Calculated properties

Q: What does r²SCAN give for PdPb2 (space group I4/mcm)?
A: The cohesive energy is 3.45 eV per atom.

Task: estimate the r²SCAN result for C15 LuFe2 (space group Fd-3m).
Answer: cohesive energy 4.61 eV per atom

Q: What does r2SCAN+rVV10 give for Pd2TiIn (space group Fm-3m)?
A: The cohesive energy is 4.74 eV per atom.

Task: estimate the r²SCAN result for niobium iron antimonide half-Heusler.
Answer: cohesive energy 4.80 eV per atom

Q: What does r2SCAN+rVV10 give for Y2C electride (space group R-3m)?
A: The cohesive energy is 5.89 eV per atom.

Task: estimate the r²SCAN result for stephanite (Ag5SbS4).
Answer: cohesive energy 3.04 eV per atom

Q: What does r²SCAN give for AuGa2 (space group Fm-3m)?
A: The cohesive energy is 3.24 eV per atom.

Task: estimate the r²SCAN result for EuIn2As2 (space group P63/mmc).
Answer: cohesive energy 3.34 eV per atom